First-principles data

| formula | space group | case | method | remark | principal component of A(¹⁷O) with the smallest absolute value [MHz] | oxygen-17 hyperfine interaction tensor eigenvalue with the middle absolute value [MHz] | ¹⁷O principal hyperfine coupling constant (largest in magnitude) [MHz] | A_iso^core(¹⁷O) [MHz] |
|---|---|---|---|---|---|---|---|---|
| corundum (Al₂O₃) | - | lanthanum–germanium defect pair (La(Al)–Ge(Al)), charge +2, spin 1/2, about C1 symmetry, nucleus: O with 4 Al at 1.86 to 1.98 Å, 2.57 Å from the atom with the most spin | HSE06 hybrid DFT | - | 1.42 | 1.45 | -14.1 | 4.09 |
| β-Ga₂O₃ | - | titanium–lithium defect pair (Ti(Ga)–Li(Ga)), charge +1, spin 1, on the Ga site with 4 O at a mean 1.84 Å and the Ga site with 6 O at a mean 2.00 Å, about C1 symmetry, nucleus: O with 3 Ga at 1.85 to 2.01 Å, 3.93 Å from the atom with the most spin | HSE06 hybrid DFT | - | -6.65 | -6.76 | -49.7 | 12.2 |
| α-quartz SiO₂ | - | zirconium–zirconium defect pair (Zr(Si)–Zr(Si)), charge -1, spin 1/2, about C1 symmetry, nucleus: O with 1 Si at 1.59 Å and 1 Zr at 1.97 Å, 4.64 Å from the atom with the most spin | HSE06 hybrid DFT | a lower, rearranged state exists | -11.5 | -11.8 | -21.2 | 2.10 |
| monoclinic ZrO₂ | - | titanium–germanium defect pair (Ti(Zr)–Ge(Zr)), charge +1, spin 1/2, about C1 symmetry, nucleus: O with 1 Ti at 2.02 Å, 2 Zr at 2.23 to 2.35 Å and 1 O at 2.30 Å, with the most spin | HSE06 hybrid DFT | a lower, rearranged state exists | 48.7 | 49.7 | -283 | 96.7 |
| HfZrO₄ | Pc | hydrogen–aluminum defect pair (Hᵢ–Al(Zr)), polar orthorhombic phase, Hf and Zr in alternate (001) planes, charge +1, spin 1/2, about C1 symmetry, nucleus: O with 2 Zr at 2.09 to 2.21 Å, 1 Hf at 2.19 Å and 1 O at 2.28 Å, 2.28 Å from the atom with the most spin | HSE06 hybrid DFT | a lower, rearranged state exists | 0.24 | -0.91 | -165 | 47.3 |
| polar orthorhombic HfO₂ | Pca2₁ | lutetium replacing hafnium (Lu(Hf)), charge +1, spin 1, about C1 symmetry, nucleus: O with 3 Hf at 2.13 to 2.27 Å and 1 O at 2.35 Å, 4.41 Å from the atom with the most spin | HSE06 hybrid DFT | a lower, rearranged state exists; the electron may be partly the host's own | 15.7 | 17.6 | -113 | 37.7 |
| HfSiO4 | I41/amd | Co on Hf's site, charge 0, spin 5/2, about Cs symmetry, nucleus: O with 1 Si at 1.64 Å, 1 Co at 2.12 Å and 1 Hf at 2.22 Å, 2.12 Å from the atom with the most spin | HSE06 hybrid DFT | - | -12.0 | -12.5 | -17.7 | 2.25 |